{"formula": "isolated neutral Ca–Ir diatomic system", "case": "lowest-energy state found, μ > 0 for Ir(δ+) polarity", "xc": "scalar-relativistic r²SCAN", "dipole moment function μ(R) at R = 1.3 Å [D]": -3.94, "dipole moment function μ(R) at R = 1.4 Å [D]": -4.57, "dipole moment function μ(R) at R = 1.5 Å [D]": -5.05, "dipole moment function μ(R) at R = 1.6 Å [D]": -5.42, "dipole moment function μ(R) at R = 1.8 Å [D]": -6.02, "dipole moment function μ(R) at R = 2 Å [D]": -6.13}